Calculations on PbSe$_2$ (space group I4/mcm) with HSE06 yield a calculated direct gap E$_g$,dir of 0.761 eV.

Calculations on LaSb$_2$O$_4$I (space group P4/mmm) with r2SCANh yield a calculated direct gap E$_g$,dir of 1.869 eV.

With HISS, we obtain for In4AlSb5 (space group I-4m2) (+2.25% shear strain between [110] and [001]) a calculated direct gap E$_g$,dir of 1.003 eV, an E$_{strained}$ − E$_{unstrained}$ of 1.903 meV/atom and a shear stress component of 0.818 GPa.

Calculations on ordered Mg$_{0.125}$Cd$_{0.25}$Zn$_{0.625}$S (space group P3m1) with SCAN0 yield a calculated direct gap E$_g$,dir of 3.770 eV.